Simulation summary

W4Cr2Al3C3 in C2/c by r2SCAN -> nearest-neighbour Cr–C distance 2.08 Å, nearest-neighbour W–C distance 2.08 Å, nearest-neighbour Cr–Al distance 2.72 Å